First-principles data

1. amorphous phase of In-Ga-Zn-O with 1:1:4 cation stoichiometry, O atom (bonded to 4 Zn; 3.03 Å from the defect) at an O vacancy holding two H (charge +2; as one H on metal and a hydroxyl; the missing O was bonded to 1 In and 3 Zn; nearest metals Zn at 1.9 Å, Zn at 2.0 Å, Zn at 2.4 Å, In at 2.6 Å and Ga at 3.1 Å): r2SCAN (remark: not checked against measurements; a learned potential made the glass; without the cell's charged background, about 0.2 eV higher per unit of positive charge; with the core hole its sign may differ) initial-state ΔBE(O 1s) vs. the O mean in the defect-free film -0.05 eV, change in the atom's initial-state O 1s binding energy on introducing the defect 0.16 eV
2. amorphous phase of In-Ga-Zn-O with 1:2:1 cation stoichiometry, O atom (bonded to 1 In, 1 Ga and 1 Zn; to 1 In, 1 Ga and 2 Zn without the defect; 3.61 Å from the defect) at an O vacancy holding one H (charge -1; as H on metal; the missing O was bonded to 1 In, 1 Ga and 1 Zn; nearest metals In at 2.0 Å, Zn at 2.1 Å, Ga at 2.6 Å, Ga at 3.2 Å and Zn at 3.5 Å): r2SCAN (remark: not checked against measurements; a learned potential made the glass; metals trap two of the electrons, and in HSE06 such forms are almost never as stable as charge +1; includes a lasting rearrangement of the glass; without the cell's charged background, about 0.2 eV higher per unit of positive charge; with the core hole its sign may differ) initial-state ΔBE(O 1s) vs. the O mean in the defect-free film -0.07 eV, change in the atom's initial-state O 1s binding energy on introducing the defect -0.28 eV